- ZnSnO3 (R32), +2.4% biaxial strain in the (0001) plane: PBE (remark: doubtful) energy relative to the unstrained cell 12.27 meV/atom
- TiSiC2 (R3m), +0.8% uniaxial strain along [11-20]: MACE-MPA-0 (machine-learned potential) energy relative to the unstrained cell 0.350 meV/atom, uniaxial stress, positive in tension 1.205 GPa
- demicheleite-(Cl) (bismuth sulfochloride), +3% biaxial strain in the (001) plane: LDA energy relative to the unstrained cell 7.021 meV/atom, mean in-plane stress, positive in tension 1.510 GPa
- Ge5Si (P-3m1), -2% biaxial strain in the (0001) plane: LDA energy relative to the unstrained cell 11.24 meV/atom, mean in-plane stress, positive in tension -4.350 GPa